DFT results

r2SCAN predicts that an O atom (bonded to 1 In, 1 Ga and 2 Zn; to 2 In and 2 Zn without the defect; 2.79 Å from the defect) at an O vacancy (charge +2; the missing O was bonded to 1 In and 2 Zn; nearest metals Zn at 2.2 Å, Zn at 2.3 Å, In at 2.4 Å, Zn at 3.1 Å and In at 3.1 Å) in a-In–Ga–Zn–O with cation ratio In:Ga:Zn = 2:1:3 (remark: such values missed their lab check; a learned potential made the glass) has a C_Q (e²qQ/h) of ¹⁷O of -2.64 MHz and an asymmetry parameter of the nuclear quadrupole interaction of 0.34.